compound, system, method, remark, log10 of the uptake rate on oxidised TiN over that on SiOCH (250 °C), log10 of the uptake rate on oxidised TiN over that on SiOCH (350 °C)
"TiN(111), with a full layer of O in the places of the next N, and H on one O in three versus methylated amorphous SiO2 (a model of SiOCH), with 2.8 Si-CH3 and 1.4 OH per nm²", "initial uptake of bis(ethylcyclopentadienyl)ruthenium after the inhibitor bis(dimethylamino)dimethylsilane (100 Pa; a full layer wherever it stays), under 10 Pa of precursor", transition-state theory on optB88-vdW//r2SCAN+rVV10 (no better than guessing on published processes), "r2SCAN+rVV10 missed its lab check on sticking probabilities; first steps on ideal surfaces, not a film's selectivity; one patch of a glass that a learned potential made; the slab may have a lower form; this approach missed its lab check on selectivity; uptake on SiOCH may be too high; uptake on oxidised TiN is rough", 8.1, 6.0